Computed values

orthorhombic KGe2V3O9 (space group Cmcm) was studied in r2SCAN+U, where its formation energy equals -2.3 eV/atom.